According to HSE, wurtzite GaN with Zn on 25% of the cation sites and Mo on 8.33% of the cation sites (stress-free, one quasi-random Ga32Zn12Mo4N48 cell) (remark: not checked against measurements) has a square of the thickness-mode electromechanical coupling factor kt of 1.0 %.
According to LDA, In-doped wurtzite GaN with In on 16.7% of cation sites ((0001) thin film under +2% biaxial strain, one quasirandom Ga40In8N48 supercell) (remark: not checked against measurements) has a square of the thickness-mode electromechanical coupling factor kt of 3.7 %.
At the LDA level, In-doped wurtzite AlN (16.7% of cations replaced), dopants in full columns along [0001] (fully relaxed Al40In8N48 supercell) (remark: the same calculation in r2SCAN+rVV10 missed its lab check) shows a square of the thickness-mode electromechanical coupling factor kt of 6.7 %.
At the HSE level, (Ca, Ta)-codoped w-AlN with Ca on 16.7% and Ta on 8.33% of cation sites (σ = 0, single SQS configuration, Al36Ca8Ta4N48) (remark: the same calculation in r2SCAN+rVV10 missed its lab check) shows a square of the thickness-mode electromechanical coupling factor kt of 9.6 %.